Calculations on Fe$_2$Si$_8$As$_3$P$_5$ (P1) (ordering with P1 symmetry, 53% of pairs unlike) with HSEsol (remark: doubtful: it includes the strain energy of another functional's geometry) yield an E$_{rel}$ (reference: P1 ordering, 58% unlike pairs) of -5.450 meV atom⁻¹.